DFT results

r2SCAN+U shifted to the HSE06 gap gives RaMn(SO4)2 in C2/m a refractive index at 589 nm in a direction 20° from the a axis of 1.62, a real part of the refractive index for E ∥ b at 589 nm of 1.63 and a refractive index at 589 nm at 24° to the c axis of 1.65.

r2SCAN+rVV10 shifted to the HSE06 gap gives SnGe2Te2Se in Cmc2_1 a refractive index along the a axis at 589 nm of 3.78, a real part of the refractive index for E ∥ b at 589 nm of 3.35 and a refractive index n_c at 589 nm of 6.80.

r2SCAN+rVV10 shifted to the HSE06 gap gives C12H15BN2 in P2_1/m a real part of the refractive index for E ∥ b at 589 nm of 1.56, a refractive index (589 nm, nearly ⊥ bc plane) of 1.90 and a refractive index at 589 nm at 4° to the c axis of 1.92.

r2SCAN+U shifted to the HSE06 gap gives KCdCrF6 in P-31c a refractive index for 589 nm light polarised normal to the c axis of 1.47 and a refractive index n_c at 589 nm of 1.44.

r2SCAN+U shifted to the HSE06 gap predicts that Mn2O3(OH) in Pmc2_1 has a refractive index along the a axis at 589 nm of 2.55, a real part of the refractive index for E ∥ b at 589 nm of 2.31 and a refractive index n_c at 589 nm of 2.49.

r2SCAN shifted to the HSE06 gap predicts that AgMgRhCl6 in P-31c has a refractive index for 589 nm light polarised normal to the c axis of 2.19 and a refractive index n_c at 589 nm of 2.20.

r2SCAN+rVV10 shifted to the HSE06 gap predicts that CsAcGeS4 in P21/m has a refractive index at 589 nm at 39° to the c axis of 2.17, a real part of the refractive index for E ∥ b at 589 nm of 2.21 and a refractive index at 589 nm in a direction 20° from the a axis of 2.25.

r2SCAN shifted to the HSE06 gap gives RbPuMo2O8 in P-3m1 a refractive index for 589 nm light polarised normal to the c axis of 1.96 and a refractive index n_c at 589 nm of 1.92.

r2SCAN+rVV10 shifted to the HSE06 gap predicts that FrGdSe4 in P4/nbm has a refractive index for 589 nm light polarised normal to the c axis of 3.11 and a refractive index n_c at 589 nm of 2.43.

r2SCAN shifted to the HSE06 gap gives CeCuOSe in P4/nmm a refractive index for 589 nm light polarised normal to the c axis of 2.61 and a refractive index n_c at 589 nm of 2.54.

r2SCAN+rVV10 shifted to the HSE06 gap predicts that TlCdAsCl6 in P312 has a refractive index for 589 nm light polarised normal to the c axis of 2.12 and a refractive index n_c at 589 nm of 2.14.

r2SCAN shifted to the HSE06 gap+SOC gives RbTlCu2Cl4 in I222 a refractive index along the a axis at 589 nm of 1.96, a real part of the refractive index for E ∥ b at 589 nm of 1.94 and a refractive index n_c at 589 nm of 1.96.

r2SCAN+rVV10 shifted to the HSE06 gap gives Tb6IrBr10 in P-1 a refractive index at 589 nm in a direction 6° from the a axis of 2.16, an index of refraction at 589 nm for light polarized almost perpendicular to the ac-plane of 2.51 and a refractive index at 589 nm at 12° to the c axis of 2.61.

r2SCAN shifted to the HSE06 gap gives P2Se2O9 in Cc a 589 nm index of refraction with vibration direction nearly normal to (001) of 1.96, a real part of the refractive index for E ∥ b at 589 nm of 2.01 and a refractive index at 589 nm in a direction 6° from the a axis of 2.10.

r2SCAN+rVV10 shifted to the HSE06 gap predicts that C8H10Br2N6Zn in P-1 has a refractive index at 589 nm in a direction 28° from the b axis of 1.74, a refractive index at 589 nm at 27° to the c axis of 1.78 and a refractive index at 589 nm in a direction 61° from the a axis of 1.93.

r2SCAN+rVV10 shifted to the HSE06 gap gives K2BiPuS4 in P2/m a refractive index along c* at a wavelength of 589 nm of 2.28, a refractive index along the a axis at 589 nm of 2.50 and a real part of the refractive index for E ∥ b at 589 nm of 2.54.

r2SCAN+U+rVV10 shifted to the HSE06 gap gives Mn2IBrCl2 in R3m a refractive index for 589 nm light polarised normal to the c axis of 2.04 and a refractive index n_c at 589 nm of 1.97.

r2SCAN+rVV10 shifted to the HSE06 gap gives Cs3HoEr2Te6 in C2/m a refractive index along c* at a wavelength of 589 nm of 2.61, a refractive index along the a axis at 589 nm of 2.80 and a real part of the refractive index for E ∥ b at 589 nm of 2.80.

r2SCAN shifted to the HSE06 gap gives Rb2Sr(SeO3)2 in R-3m a refractive index for 589 nm light polarised normal to the c axis of 1.77 and a refractive index n_c at 589 nm of 1.64.

r2SCAN+rVV10 shifted to the HSE06 gap predicts that Na3CdSbSe4 in P21/c has a real part of the refractive index for E ∥ b at 589 nm of 2.54, a refractive index n at 589 nm for polarisation normal to (100) of 2.77 and a refractive index n_c at 589 nm of 2.85.

r2SCAN shifted to the HSE06 gap gives CaAmV2O8 in I-4m2 a refractive index for 589 nm light polarised normal to the c axis of 2.30 and a refractive index n_c at 589 nm of 2.76.

r2SCAN shifted to the HSE06 gap gives RbZn(HSeO3)2Br in P2/c a refractive index at 589 nm in a direction 24° from the a axis of 1.74, a real part of the refractive index for E ∥ b at 589 nm of 1.77 and a refractive index at 589 nm at 11° to the c axis of 1.82.

r2SCAN shifted to the HSE06 gap predicts that HfNF in R-3m has a refractive index for 589 nm light polarised normal to the c axis of 2.35 and a refractive index n_c at 589 nm of 2.23.

r2SCAN+rVV10 shifted to the HSE06 gap predicts that La3ScS6 in R-3 has a refractive index for 589 nm light polarised normal to the c axis of 2.52 and a refractive index n_c at 589 nm of 2.46.